First-principles data

At the DFT-r2SCAN level, La$_2$Y$_3$Ge$_4$ (P2$_1$/c) shows an atomic volume of 25.9 Å³ per atom.

At the DFT-r2SCAN level, ScZn$_{11}$Al (C2/m) shows an atomic volume of 14.9 Å³ per atom.

According to DFT-r2SCAN, Rb$_4$PbU$_3$O$_{12}$ (Im-3m) has an atomic volume of 17.0 Å³ per atom.

According to DFT-r2SCAN, Sc$_2$NS (R-3m) has an atomic volume of 14.3 Å³ per atom.

At the DFT-r2SCAN level, Co$_2$NiAl$_3$ (P4/mmm) shows an atomic volume of 11.6 Å³ per atom.

According to r2SCAN+rVV10, Ba2PaSb3 (C2/m) has an atomic volume of 37.8 Å³ per atom.

According to DFT-r2SCAN, Pb$_2$AuNpO$_8$ (C2/m) has an atomic volume of 14.6 Å³ per atom.

At the DFT-r2SCAN level, MoNiPd$_4$ (P2/m) shows an atomic volume of 14.2 Å³ per atom.

According to DFT-r2SCAN, NiPt$_5$Bi (P4/mmm) has an atomic volume of 17.2 Å³ per atom.

At the DFT-r2SCAN level, Sc$_{11}$Rh$_4$In$_9$ (Cmmm) shows an atomic volume of 20.6 Å³ per atom.

At the DFT-r2SCAN level, Rh2AuIn (Fm-3m) shows an atomic volume of 16.1 Å³ per atom.

According to DFT-r2SCAN, GdMoB$_4$ (Pbam) has an atomic volume of 10.7 Å³ per atom.